r²SCAN+U predicts that Ca₇Mn₇O₂₁SrTi (#1) has a ρλ along the worst axis of 108 ×10⁻¹⁶ Ω m² and a transport spin polarization of 100 %.
r²SCAN gives Ga₉Sc₂Ti (#123) a ρλ along the worst axis of 12.7 ×10⁻¹⁶ Ω m².